DFT results

| compound | symmetry | system | theory | surface energy per unit area [J/m²] |
|---|---|---|---|---|
| Sc2Ti2N3 | C2/m | (101) surface | r2SCAN | 1.81 |